Calculated properties

| compound | symmetry | functional | 450 nm reflectance [%] | 550 nm reflectance [%] | 633 nm reflectance [%] | 650 nm reflectance [%] |
|---|---|---|---|---|---|---|
| NbAuZnAl | Pmmm | DFT-r2SCAN | 43 | 43 | 42 | 43 |
| CaSc2Ni3 | P4/mmm | DFT-r2SCAN | 40 | 42 | 49 | 52 |
| La2CoAl4Ge2 | I4/mmm | DFT-r2SCAN | 47 | 43 | 45 | 46 |
| NbNiGa | P-6m2 | DFT-r2SCAN | 54 | 56 | 55 | 55 |
| YCuPO | P4/nmm | DFT-r2SCAN | 19 | 23 | 20 | 18 |
| TmZnAl | P63/mmc | DFT-r2SCAN | 37 | 44 | 56 | 58 |
| Ti2P | Pnma | DFT-r2SCAN | 50 | 49 | 53 | 53 |
| Ba2CuGe3 | Fmmm | DFT-r2SCAN | 39 | 43 | 43 | 42 |
| Mg5TaIr6 | Immm | DFT-r2SCAN | 48 | 55 | 54 | 54 |
| Y5Ni2Sb | I4/mcm | DFT-r2SCAN | 43 | 49 | 53 | 53 |
| ScTiRh6 | P4/mmm | DFT-r2SCAN | 57 | 66 | 66 | 67 |
| Ca2Pd3PtAl4 | P-4m2 | DFT-r2SCAN | 60 | 69 | 75 | 77 |
| La6CuAg5 | Cmmm | DFT-r2SCAN | 47 | 52 | 52 | 53 |
| famatinite Cu3SbS4 | - | DFT-r2SCAN | 30 | 26 | 28 | 28 |
| Sr2Ru5Ga9 | I4/mmm | DFT-r2SCAN | 43 | 53 | 50 | 50 |
| Ni3Zn2Sn2 | R3m | DFT-r2SCAN | 40 | 45 | 47 | 49 |